{"formula": "Ni₃Ga", "sg": "Pm3̄m, #221", "case": "(111) superlattice extrinsic stacking fault, formed by 1/3[1̄1̄2] slip on both of two consecutive planes", "xc": "r2SCAN", "remark": "this method missed its lab check", "planar fault energy [mJ/m²]": 121}